Q: What does RPBE + transition-state theory with r2SCAN vibrations give for Al₆Re (Cmcm, #63) (0.2 at.% excess Re) (remark: the same calculation in r2SCAN missed its lab check on diffusion in compounds; a lower path may exist)?
A: The Arrhenius activation energy of the b-axis net-transport diffusion coefficient (not the tracer one) of Re at 300 °C is 2.46 eV, the log10 D_Re (cm²/s) at 100 °C, ∥ b, net transport, not tracer is -35.7, the log10 D_Re (cm²/s) at 300 °C, ∥ b, net transport, not tracer is -24.0 and the log10 D_Re (cm²/s) at 400 °C, ∥ b, net transport, not tracer is -20.8.